Q: What does PBEsol give for Cu2O in Imma?
A: The N(E) within ~0.2 eV of E_F is 0.124 states/eV per atom.

Task: estimate the PBEsol result for In3CdCo4 in #123 (using the Co4ZnIn3 cell parameters).
Answer: N(E) within ~0.2 eV of E_F 0.578 states/eV per atom, Hill shear modulus 79.01 GPa, isotropic Young's modulus in the Voigt–Reuss–Hill (VRH) scheme 208.7 GPa, c11 247.5 GPa, c12 172.8 GPa and c13 161.3 GPa

Q: What does r2SCAN give for Ti2HfC2 in #156 (external pressure of 5 GPa)?
A: The N(E) within ~0.2 eV of E_F is 0.347 states/eV per atom.

Task: estimate the LDA result for AgCo in #166 (under biaxial strain of +1.6% in the (0001) plane, other dimensions fixed).
Answer: N(E) within ~0.2 eV of E_F 1.233 states/eV per atom, mean carrier speed at the Fermi energy 3.044 10⁵ m/s, spin polarization around the Fermi energy -75.30 %, largest local spin magnetic moment μ_spin 1.702 μ_B, magneto-crystalline anisotropy energy per atom (positive values indicate an easy axis) -0.090 meV/atom and magnetocrystalline anisotropy energy density (positive for an easy axis) -1.054 MJ/m³

Task: estimate the BEEF-vdW result for ScTiPd in P-62m.
Answer: N(E) within ~0.2 eV of E_F 1.003 states/eV per atom

Q: What does LDA give for TiS in #187 ((11-20) biaxial strain, ε = +0.8%)?
A: The N(E) within ~0.2 eV of E_F is 0.212 states/eV per atom and the mean carrier speed at the Fermi energy is 2.040 10⁵ m/s.

Task: estimate the LDA result for Ru3Ir4 in I4/mmm.
Answer: N(E) within ~0.2 eV of E_F 0.940 states/eV per atom

Task: estimate the PBEsol result for ScFe5 in P6/mmm (+4.5% shear strain between [1-100] and [11-20]).
Answer: N(E) within ~0.2 eV of E_F 0.905 states/eV per atom, spin polarization around the Fermi energy 1.13 %, largest local spin magnetic moment μ_spin 1.905 μ_B, strain energy per atom 7.349 meV/atom and shearing stress 4.045 GPa

Task: estimate the LDA result for IrNb in #10.
Answer: N(E) within ~0.2 eV of E_F 0.990 states/eV per atom

Task: estimate the LDA result for rock salt NpTe.
Answer: N(E) within ~0.2 eV of E_F 4.514 states/eV per atom, mean carrier speed at the Fermi energy 0.768 10⁵ m/s, spin polarization around the Fermi energy 89.10 %, Hill shear modulus 31.77 GPa, isotropic Young's modulus in the Voigt–Reuss–Hill (VRH) scheme 83.40 GPa and c11 219.2 GPa

Q: What does LAK give for Hg2Pd4Mg3 in #164?
A: The N(E) within ~0.2 eV of E_F is 0.332 states/eV per atom.

Q: What does SOGGA give for GeSe3 in #11?
A: The N(E) within ~0.2 eV of E_F is 0.079 states/eV per atom.